Computed values

FeCo3Ge (space group Cmcm), at 4 GPa
functional: r²SCAN
a-axis length: 3.976 angstrom
unit-cell parameter b: 14.20 angstrom
unit cell dimension c: 3.980 angstrom
volumetric mass density: 9.025 g cm⁻³
mean nearest-neighbor separation: 2.430 angstrom
shortest Ge–X distance (X in the first shell): 2.437 angstrom

Ba3SSe2 (space group P-3m1)
functional: GLLB-SC
hole conductivity effective mass (directional harmonic mean): 0.621 m₀

Zn3CrO6 (space group R3)
functional: HSE06
calculated min. direct gap: 1.576 eV
median optical transition energy: 4.040 eV

tetragonal BaMg2Au2 (space group I4/mmm, #139)
functional: PET-OMAD-S (machine-learned potential)
minimum optical phonon frequency ω_min at the Γ point (imaginary modes negative): 67.90 cm⁻¹

Pb4Sn3S7 (space group Imm2)
functional: HSE06
remark: doubtful: the gap is so narrow that the bands may be inverted
average electron effective mass: 0.11 m₀

trigonal MnCo3Ga2 (space group P-3m1, #164)
functional: BEEF-vdW
net spin moment: 0.76 μB per atom

tetragonal NbMo7 (space group P4/mmm, #123), pressure: 5 GPa
functional: revTPSS
electronic DOS in a window of about ±0.2 eV centered on the Fermi energy: 0.533 states/eV per atom

rhombohedral NiMoF6 (space group R-3, #148)
functional: HSE06
bulk modulus K: 24 GPa

rhombohedral Ba2BiBr (space group R-3m, #166), under biaxial strain of -3% in the (0001) plane, other dimensions fixed
functional: r²SCAN
calculated min. direct gap: 1.013 eV

monoclinic In2NbVO8 (space group P2, #3)
functional: WC
remark: doubtful: it includes the strain energy of another functional's geometry
enthalpy of formation: -2.19 eV/atom

chalcopyrite AgGaSe2 (space group I-42d), +1.12% shear strain between [001] and [110]
functional: PBEsol
calculated min. direct gap: 0.232 eV
expt.: unstrained AgGaSe2 (chalcopyrite, I-42d): band gap 1.8 eV (298 K, direct)

TiV2AlC2 (space group P63/mmc)
functional: r2SCAN+SOC
V/N: 11.3 A^3/atom

Pb2SrCaSe4 (space group P2/m)
functional: PBEsol
calculated min. direct gap: 1.286 eV

trigonal Gd2CN2O2 (space group P-3m1, #164), (0001) plane strained biaxially by +0.8%
functional: HSE06
maximum site-projected spin moment: 6.845 μ_B

monoclinic ordered LaTa0.5Nb0.5O4 (space group P2, #3), under +1.5% shear between [100] and [010]
functional: PBEsol
hole conductivity effective mass (directional harmonic mean): 1.880 m₀
energy relative to the unstrained structure: 0.569 meV/atom
shear stress τ: 0.899 GPa

cubic TaAg3 (space group Fm-3m, #225)
functional: RPA@r2SCAN
enthalpy of formation: 0.47 eV/atom